Computed values

Zr/Al2O3 gate stack | r2SCAN with HSE06 band edges (remark: a learned potential made the glass; doubtful) | p-type Schottky barrier height: 4.708 eV
largely disordered Pb3V/HfO2 gate stack, interfacial oxygen 2 nm⁻² | r2SCAN with HSE06 band edges (remark: a learned potential made the glass; doubtful) | p-type Schottky barrier height: 3.693 eV
crystalline Ta3W/ZrO2 gate stack | r2SCAN with HSE06 band edges (remark: a learned potential made the glass; doubtful) | p-type Schottky barrier height: 4.12 eV
amorphous Si0.6Zr0.4O2 on 4H-SiC | r2SCAN with hybrid band edges (remark: a learned potential made the glass) | ΔE_v (4H-SiC relative to Si0.6Zr0.4O2): 2.598 eV
crystalline Zr on amorphous ZrO2 | r2SCAN with HSE06 band edges (remark: a learned potential made the glass; doubtful) | p-type Schottky barrier height: 4.211 eV
crystalline Cu3Ni/Al2O3 gate stack, interfacial oxygen 4.5 nm⁻² | r2SCAN with HSE06 band edges (remark: a learned potential made the glass; doubtful) | p-type Schottky barrier height: 2.128 eV
amorphous Hf0.5Sc0.5O1.5N0.17 on 4H-SiC | r2SCAN with hybrid band edges (remark: a learned potential made the glass) | ΔE_v (4H-SiC relative to Hf0.5Sc0.5O1.5N0.17): 1.504 eV
crystalline NbZr on amorphous HfO2 with 7 O/nm² between them | r2SCAN with HSE06 band edges (remark: a learned potential made the glass; doubtful) | p-type Schottky barrier height: 4.409 eV
crystalline NbTiC2/ZrO2 gate stack, interfacial oxygen 2 nm⁻² | r2SCAN with HSE06 band edges (remark: a learned potential made the glass; doubtful) | p-type Schottky barrier height: 2.589 eV
crystalline Ti3AlN4/HfO2 gate stack, interfacial oxygen 7 nm⁻² | r2SCAN with HSE06 band edges (remark: a learned potential made the glass; doubtful) | p-type Schottky barrier height: 2.753 eV
ZrSi/HfO2 gate stack | r2SCAN with HSE06 band edges (remark: a learned potential made the glass; doubtful) | p-type Schottky barrier height: 4.188 eV
Y0.8Si0.2O1.6/GaN insulator-semiconductor interface | r2SCAN with hybrid band edges (remark: a learned potential made the glass) | ΔE_v (GaN relative to Y0.8Si0.2O1.6): 0.941 eV
crystalline Re3Zr/ZrO2 gate stack | r2SCAN with HSE06 band edges (remark: a learned potential made the glass; doubtful) | p-type Schottky barrier height: 4.045 eV
Sn0.9Mg0.1O1.9/GaN insulator-semiconductor interface | r2SCAN with hybrid band edges (remark: a learned potential made the glass) | ΔE_v (GaN relative to Sn0.9Mg0.1O1.9): 1.122 eV
crystalline TaTiN2 on amorphous Al2O3 with 4.5 O/nm² between them | r2SCAN with HSE06 band edges (remark: a learned potential made the glass; doubtful) | p-type Schottky barrier height: 3.24 eV
TiSi2(001) [Fddd] contact to cubic PbF2(111) | r2SCAN+rVV10 with HSE06 band edges (remark: this method failed a lab check: a barrier's change between two metals on one substrate) | p-type Schottky barrier height: 4.23 eV
crystalline Mo3Ti/ZrO2 gate stack, interfacial oxygen 7 nm⁻² | r2SCAN with HSE06 band edges (remark: a learned potential made the glass; doubtful) | p-type Schottky barrier height: 3.716 eV
Ni3Ga/ZrO2 gate stack | r2SCAN with HSE06 band edges (remark: a learned potential made the glass; doubtful) | p-type Schottky barrier height: 3.631 eV
Bi3W on amorphous Al2O3 | r2SCAN with HSE06 band edges (remark: a learned potential made the glass; doubtful) | p-type Schottky barrier height: 4.119 eV
crystalline Zr3WN4 on amorphous ZrO2 with 4.5 O/nm² between them | r2SCAN with HSE06 band edges (remark: a learned potential made the glass; doubtful) | p-type Schottky barrier height: 3.768 eV
largely disordered Zr3Ni/ZrO2 gate stack, interfacial oxygen 4.5 nm⁻² | r2SCAN with HSE06 band edges (remark: a learned potential made the glass; doubtful) | p-type Schottky barrier height: 4.362 eV
Ge0.7Y0.3O1.85/GaN insulator-semiconductor interface | r2SCAN with hybrid band edges (remark: a learned potential made the glass) | ΔE_v (GaN relative to Ge0.7Y0.3O1.85): 1.541 eV
Al0.5Sn0.5O1.5N0.17/4H-SiC insulator-semiconductor interface | r2SCAN with hybrid band edges (remark: a learned potential made the glass) | ΔE_v (4H-SiC relative to Al0.5Sn0.5O1.5N0.17): 1.726 eV
Mo3Al/Al2O3 gate stack | r2SCAN with HSE06 band edges (remark: a learned potential made the glass; doubtful) | p-type Schottky barrier height: 4.514 eV
largely disordered Cd/Al2O3 gate stack, interfacial oxygen 4.5 nm⁻² | r2SCAN with HSE06 band edges (remark: a learned potential made the glass; doubtful) | p-type Schottky barrier height: 3.407 eV
crystalline W3AlN4/Al2O3 gate stack | r2SCAN with HSE06 band edges (remark: a learned potential made the glass; doubtful) | p-type Schottky barrier height: 4.148 eV
crystalline Hf3Sc on amorphous Al2O3 | r2SCAN with HSE06 band edges (remark: a learned potential made the glass; doubtful) | p-type Schottky barrier height: 4.73 eV
largely disordered Hf3Ca on amorphous HfO2 with 4.5 O/nm² between them | r2SCAN with HSE06 band edges (remark: a learned potential made the glass; doubtful) | p-type Schottky barrier height: 4.575 eV
crystalline NbTiN2 on amorphous Al2O3 with 7 O/nm² between them | r2SCAN with HSE06 band edges (remark: a learned potential made the glass; doubtful) | p-type Schottky barrier height: 2.61 eV
CuFe/Al2O3 gate stack | r2SCAN with HSE06 band edges (remark: a learned potential made the glass; doubtful) | p-type Schottky barrier height: 4.321 eV
crystalline Ag/HfO2 gate stack, interfacial oxygen 4.5 nm⁻² | r2SCAN with HSE06 band edges (remark: a learned potential made the glass; doubtful) | p-type Schottky barrier height: 1.776 eV
Y0.6B0.4O0.91N0.39/GaN insulator-semiconductor interface | r2SCAN with hybrid band edges (remark: a learned potential made the glass) | ΔE_v (GaN relative to Y0.6B0.4O0.91N0.39): -0.006 eV